First-principles data

crystal	space group	case	theory	remark	result
MgMn2SnO6 (magnesium manganese tin oxide)	#146	neutral antisite tin on the manganese sublattice (site 1 of 2), 40-atom cell	HSE	doubtful	calculated maximum gap around the Fermi energy 1.199 eV
intermetallic Co2Ag3Al3(010) surface	#8	5.7 Å film	HSE03	-	magnetic moment 0.42 Bohr magnetons per atom
Ca8Sb5Te	#82	lead replacing antimony (site 1 of 2), 1 in 10	DFT-LDA	doubtful: the average over energy may be far from the value at the Fermi level itself, and can even change the other way	DOS near E_F (about ±0.4 eV) 0.360 states/eV per atom
Rb4MnBr6	R-3c	neutral Rb vacancy (6-fold site), 44-atom cell	r2SCAN+rVV10	-	total spin moment per cell 19 Bohr magnetons; largest on-site spin moment 4.577 Bohr magnetons
V2MgP2O10	#12	chromium replacing vanadium, 1 in 6	BEEF-vdW	-	total spin moment per cell 6.999 Bohr magnetons; largest on-site spin moment 1.941 Bohr magnetons
InB5P3As3	#8	-	r²SCAN	-	DOS near E_F (about ±0.4 eV) 0.108 states/eV per atom
LaRuPdSi2 (lanthanum ruthenium palladium silicide)	#119	(100)-oriented surface, 12.3 Å film	vdW-DF2	-	E_vac − E_F 3.86 eV
intermetallic Mg3Y3Pd2Au(10-10) surface	#189	6.4 Å film	GGA-PBEsol	-	E_vac − E_F 3.15 eV
scheelite-type barium tungstate	-	magnesium replacing tungsten, 12.5% Mg	HISS	doubtful	calculated maximum gap around the Fermi energy 4.372 eV
GeBiSbTe4	#8	-	DFT-LDA	doubtful: it includes the strain energy of another functional's geometry	energy of mixing ΔE_mix (reference states: GeSb2Te4 and GeBi2Te4, both in space group R3m) 0.859 meV/atom
Pd6AuSn12	R-3	neutral Au-on-Sn antisite (4-fold site), 38-atom cell, from the pure elements	MACE-MPA-0 (machine-learned potential)	-	defect formation energy 0.55 eV
intermetallic Ag4Zn3	#139	neutral antisite silver on the zinc sublattice (next to 4 Ag and 8 Zn), 35-atom cell, Zn-rich	r²SCAN	doubtful	defect formation energy 0.01 eV
Ni2Sr2As2N(010) surface	#12	5.9 Å film	GGA-PBEsol	-	DOS near E_F (about ±0.2 eV) 0.672 states/eV per atom
Ru4NiSi5	C2/m	(100) surface, 11.7 Å film	TM	-	DOS near E_F (about ±0.2 eV) 0.365 states/eV per atom
Zr2NbCN2	P-3m1	-	PET-OMat-S (machine-learned potential)	-	Voigt–Reuss–Hill shear modulus 149.4 GPa; Hill-averaged Young's modulus 373.1 GPa; C11 439.3 GPa; C12 143.2 GPa; C13 165.0 GPa; C33 400.7 GPa
intermetallic Pt7Sn3	#12	-	N12	-	calculated band-gap energy 0.00 eV
K2TeBr4I2	C2/m	neutral K vacancy, 36-atom cell, from the pure elements	PBEsol+D3(BJ)	doubtful: it includes the strain energy of another functional's geometry	defect formation energy 4.89 eV
intermetallic Ni3Cu4(100) surface	#12	8.2 Å film	GGA-PBEsol	-	specific surface energy 2.11 J m⁻²
intermetallic Mn3Al5	#123	-	GGA-PBEsol	-	DOS near E_F (about ±0.4 eV) 0.738 states/eV per atom; electron spin polarization in an energy window around E_F -67.66 %; largest on-site spin moment 1.438 Bohr magnetons
VFeMo6B8 (vanadium iron molybdenum boride)	#8	-	r²SCAN	-	DOS near E_F (about ±0.4 eV) 0.457 states/eV per atom; electron spin polarization in an energy window around E_F -5.74 %; largest on-site spin moment 2.564 Bohr magnetons
ordered Ba0.5Ca0.5ZnGa	#164	thallium replacing gallium, 1 in 8	r2SCAN+rVV10+SOC	-	DOS near E_F (about ±0.4 eV) 0.444 states/eV per atom
CoPtNiSi6 (cobalt platinum nickel silicide)	#156	neutral nickel vacancy, 36-atom cell	MS-PBEl	-	DOS near E_F (about ±0.4 eV) 0.234 states/eV per atom
OsRu3Te4Se4	#12	-	MN15-L	-	calculated band-gap energy 0.15 eV
Sc3Se2S2	#12	-	GGA-PBEsol	-	DOS near E_F (about ±0.2 eV) 0.281 states/eV per atom